Calculated properties

an O vacancy with added H near the interface of amorphous SiO2 on amorphous InGaZnO4 (model 2) (0.5 Å into the amorphous SiO2 from interface 2) was studied in hybrid DFT (HSE06) (remark: one site in one model; includes a wider rearrangement of the stack; the passivant doesn't stay bonded at the defect; binding against interstitial H probably comes from the glass's unlike sites, not an attraction; its depth differs with its charge; not checked against measurements), where its E_bind (> 0 if bound) relative to interstitial H 5.0 Å into amorphous SiO₂, EF at mid-gap (a-InGaZnO₄) equals 0.81 eV.